Calculated properties

Cl6Cs3MnNa [R-3c, #167]
functional: r2SCAN+U+rVV10
V/N: 31 Å3/atom

Br2Cs8O3 [C2/m, #12]
functional: r2SCAN+rVV10
me* at 19° from a: 0.43 m0
effective mass of electrons along the crystallographic b axis: 0.45 m0
electron effective mass at 19° from c*: 0.51 m0

Ca2GeP2 [Cmc21]
functional: r2SCAN + spin-orbit coupling
VB spin splitting: 4 meV
magnitude of the conduction-band spin splitting: 0.00 meV

BaBi2CuPt [P21/m, #11]
functional: r2SCAN+rVV10
reflection dip wavelength λ_dip: 650 nm
dip reflectance: 41 %

SrAg3Bi2 [C2/m]
functional: r2SCAN+rVV10
interband ε2 at 0.5 eV: 27
interband ε2 at 0.75 eV: 21
interband ε2 at 1 eV: 17
interband ε2 at 1.25 eV: 16
interband ε2 at 1.5 eV: 18
interband ε2 at 2 eV: 21

La2PSe [R-3m]
functional: r2SCAN+rVV10
reflectivity for light of wavelength 450 nm: 28 %
reflectivity for light of wavelength 550 nm: 22 %
reflectivity for light of wavelength 633 nm: 14 %
reflectivity for light of wavelength 650 nm: 12 %

Bi2MnInO6 [P1]
functional: r2SCAN+U
magnitude of the In quadrupole coupling constant: 107 MHz
maximum indium nuclear quadrupole resonance (NQR) frequency: 17.2 MHz

BaNi9P5 [P63/mmc, #194]
functional: r2SCAN
plasma energy: 2.39 eV
root-mean-square Fermi velocity: 2.29 ×10⁵ m/s
ρ0 × λ: 20.9 ×10⁻¹⁶ Ω m²
lowest plasma frequency ωp: 1.66 eV
max. plasma freq.: 2.68 eV
best-axis ρλ: 17.4 ×10⁻¹⁶ Ω m²

BaIn5 [Cmmm, #65]
functional: r2SCAN
average Ba Bader charge: 1.10 e
average In Bader charge: -0.22 e

alluaudite-type CdIn2NaO12P3
functional: HSE06
calculated Eg: 5.1 eV

H8Li2Mg3 [Cmce, #64]
functional: r2SCAN + spin-orbit coupling
VB spin splitting: 0.00 meV
spin-splitting coefficient αVB: 0.00 eV Å
magnitude of the conduction-band spin splitting: 0.00 meV
CB spin-splitting coefficient α: 0.00 eV Å

Mo5V3 [P4/mmm, #123]
functional: r2SCAN
remark: metallic, and in good metals electrons carry most of the heat
electron thermal conductivity ke at room temperature (WF law): 130 W m⁻¹ K⁻¹
K/G: 2.69
longitudinal acoustic velocity: 6.42 km/s
shear wave velocity: 3.20 km/s
mean sound velocity vm: 3.59 km/s
θ_Debye: 437 K
κph,min: 1.2 W m⁻¹ K⁻¹

ScSnTa [P4/nmm, #129]
functional: r2SCAN
interband ε2 at 0.5 eV: 29
interband ε2 at 0.75 eV: 23
interband ε2 at 1 eV: 21
interband ε2 at 1.25 eV: 20
interband ε2 at 1.5 eV: 26
interband ε2 at 2 eV: 22

Ni4Pd2Pt3 [C2/m, #12]
functional: r2SCAN
Ni 3d partial density of states at the Fermi level per eV per Ni atom: 1.44
Pd 4d partial density of states at the Fermi level per eV per Pd atom: 0.65
Pt 5d partial density of states at the Fermi level per eV per Pt atom: 0.72

MgS8Sc6 [Fm-3m, #225]
functional: r2SCAN
average Mg Bader charge: 1.70 e
average Sc Bader charge: 1.72 e
average S Bader charge: -1.50 e

CuGa2PtY [P4/nmm, #129]
functional: r2SCAN
ΔHf: -0.8 eV per atom

CePrO2Te [I4mm]
functional: r2SCAN
Ce site magnetic moment without the 4f moments on Pr: 0.91 μ_B

K2Mn3(SO4)3(OH)2·2H2O [Cmc21, #36]
functional: r2SCAN+U
S 3p electron count per atom (filled states): 1.2
occupied S 3p band centre relative to the VBM: -7.49 eV
O 2p electron count per atom (filled states): 5.0
occupied O 2p band centre relative to the VBM: -4.36 eV

K6NbTlAs4 [Pnma]
functional: r2SCAN+rVV10
K 3p electron count per atom (filled states): 6.0
occupied K 3p band centre relative to the VBM: -14.48 eV
Nb 4d electron count per atom (filled states): 4.1
Tl 6s electron count per atom (filled states): 1.7
occupied Tl 6s band centre relative to the VBM: -5.36 eV
Tl 6p electron count per atom (filled states): 1.7

FeNi14Ir [Amm2]
functional: r2SCAN
Fe 3d electron count per atom (filled states): 6.6
DOS-weighted average of E − EF over occupied Fe 3d states: -3.58 eV
Ni 3d electron count per atom (filled states): 8.8
DOS-weighted average of E − EF over occupied Ni 3d states: -2.34 eV
Ir 5d electron count per atom (filled states): 8.1
DOS-weighted average of E − EF over occupied Ir 5d states: -3.73 eV

C6H2Cl3I [P21/c, #14]
functional: r2SCAN+rVV10
CBM effective mass: 3.70 m0

Ag2F7GaMg [Imma, #74]
functional: r2SCAN
average Ag Bader charge: 0.81 e
average Mg Bader charge: 1.80 e
average Ga Bader charge: 2.21 e
average F Bader charge: -0.80 e

Ca5Au [Pnma]
functional: r2SCAN
Au 5d electron count per atom (filled states): 9.9
DOS-weighted average of E − EF over occupied Au 5d states: -4.90 eV

In3Sc2Zn3 [P-6m2, #187]
functional: r2SCAN
Sc 3d partial density of states at the Fermi level per eV per Sc atom: 0.75
Zn 3d partial density of states at the Fermi level per eV per Zn atom: 0.008
In 5s partial density of states at the Fermi level per eV per In atom: 0.054
In 5p partial density of states at the Fermi level per eV per In atom: 0.28